Crystal & System & Theory & Remark & Result \\
\hline
pristine α-Al$_{2}$O$_{3}$(0001) & surface Al atom (bonded to 3 O, and to C of the adsorbate; 0.3 Å above the adsorbate-free surface's top heavy atom) beside intact adsorbed benzene, surface coverage 0.73 nm⁻² & r2SCAN ΔSCF on r2SCAN+rVV10 geometries & - & XPS chemical shift of Al 2p3/2 from the substrate component -0.14 eV; initial-state contribution to the substrate-referenced aluminum 2p3/2 binding-energy shift -0.32 eV; Al 2p3/2 final-state shift vs. the substrate line 0.18 eV \\
α-cristobalite SiO2(101) with 4.9 single silanols per nm² & Al atom (in C9H23Al2O2; bonded to 2 O and 2 C) of the adsorbed product of the step O-SiMe3* + [AlMe2(OiPr)]2 → O-Al2Me3(OiPr)2* + SiMe4 (earlier: SiMe3(NMe2) binds at O-H and loses NMe2 as HNMe2), coverage 0.61 per nm² & r2SCAN ΔSCF on r2SCAN+rVV10 geometries & not checked against measurements; the product may have lower forms & core-level Al 2p3/2 binding-energy shift (relative to Al bonded to 2 O and 2 C in gaseous [AlMe2(OiPr)]2) 0.22 eV; initial-state part of the Al 2p3/2 shift (relative to Al bonded to 2 O and 2 C in gaseous [AlMe2(OiPr)]2) 0.74 eV; final-state (screening) part of the Al 2p3/2 shift (relative to Al bonded to 2 O and 2 C in gaseous [AlMe2(OiPr)]2) -0.52 eV \\
Cu(111) (clean surface) & Al atom (bonded to Cl, and to 3 Cu of the surface) of intact adsorbed AlCl, surface coverage 1.14 nm⁻² & r2SCAN ΔSCF on r2SCAN+rVV10 geometries & not checked against measurements & core-level Al 2p3/2 binding-energy shift (relative to Al bonded to Cl in gaseous aluminium monochloride, after adding the adsorbate-free surface's work function) -3.78 eV; initial-state part of the Al 2p3/2 shift (relative to Al bonded to Cl in gaseous aluminium monochloride, after adding the adsorbate-free surface's work function) 0.47 eV; final-state (screening) part of the Al 2p3/2 shift (relative to Al bonded to Cl in gaseous aluminium monochloride, after adding the adsorbate-free surface's work function) -4.25 eV \\
clean RuAl(110) & surface Al atom (bonded to 6 Ru and 3 Al, and to N and C of the adsorbate; 0.3 Å below the adsorbate-free surface's top heavy atom) beside intact adsorbed pyridine, surface coverage 1.00 nm⁻² & RPBE ΔSCF on r2SCAN+rVV10 geometries & its lab check passed, but had no case like this & XPS chemical shift of Al 2p3/2 from the substrate component 0.51 eV \\
bare NiAl(110) & Al atom (bonded to 3 C, and to 2 Ni and Al of the surface) of intact adsorbed AlEt3, coverage 1.08 per nm² & PBEsol ΔSCF on r2SCAN+rVV10 geometries & not checked against measurements & core-level Al 2p3/2 binding-energy shift (relative to Al bonded to 3 C in gaseous AlEt3, after adding the adsorbate-free surface's work function) -1.75 eV \\
bare AlN(10-10) & surface Al atom (bonded to 3 N, and to Cl of the adsorbate; level with the adsorbate-free surface's top heavy atom; Al-N 1.84 to 1.92 Å, Al-adsorbate Cl 2.28 Å; one of 2 alike) beside intact adsorbed ZrCl4, coverage 1.08 per nm² & r2SCAN ΔSCF on r2SCAN+rVV10 geometries & its lab check passed, but had no case like this & XPS chemical shift of Al 2p3/2 from the substrate component 1.25 eV; initial-state contribution to the substrate-referenced aluminum 2p3/2 binding-energy shift 1.16 eV; Al 2p3/2 final-state shift vs. the substrate line 0.09 eV \\
pristine p(2×2)-reconstructed Ge(100) with buckled dimers & Al atom (in CH3AlCl; bonded to C and Cl, and to 2 Ge of the surface) of reacted AlMe2Cl (split into CH3AlCl (on Ge) and CH3 (on Ge)), surface coverage 0.78 nm⁻² & HSE06 ΔSCF on r2SCAN+rVV10 geometries & not checked against measurements; other products may be lower & shift in Al 2p3/2 binding energy from that of Al bonded to 2 C and Cl in gas-phase dimethylaluminum chloride (DMAC) -2.72 eV \\
(2×1)-reconstructed Si(100) surface with each dimer atom capped by one F & Al atom (in AlCl2; bonded to 2 Cl, and to 2 F of the surface) of reacted AlCl3 (split into AlCl2F (with F from the slab, on F) and Cl (on Si)), surface coverage 0.85 nm⁻² & PBEsol ΔSCF on r2SCAN+rVV10 geometries & not checked against measurements; other products may be lower & ΔE$_{B}$(Al 2p3/2) relative to Al bound to 3 Cl in AlCl$_{3}$(g) -1.31 eV \\